Calculated properties

Q: What does r2SCAN+rVV10 give for the reaction O-H* + SiMe3(NMe2) → O-SiMe3* + HNMe2 (first ligand exchange) on dried amorphous SiO2, with strained, exposed Si and 1.4 free OH per nm² (1.45 nm² surface cell) (remark: a more strongly bound state lies off this path; one patch of a glass that a learned potential made)?
A: The change in activation energy on including ZPE, with the adsorbed state as the initial state is 0.05 eV and the zero-point energy correction to the adsorption energy before reaction is 0.00 eV.

Task: estimate the r2SCAN+rVV10 result for the etch step (*Si)Si(OH)3 + H2O2(g) → *Si(OH) + Si(OH)4(g) (H2O2 breaking the last Si-Si back bond; once the site has reacted with 2 H2O) on (2×1)-reconstructed Si(100) carrying one H on every dimer atom (1.18 nm² surface cell).
Answer: ZPE(TS) − ZPE(adsorbed state) -0.04 eV, ΔZPE of the transition state relative to the separated reactants 0.04 eV, zero-point correction to the adsorption energy before reaction 0.08 eV and zero-point vibrational energy correction to the overall reaction energy, separated reactants to separated products 0.01 eV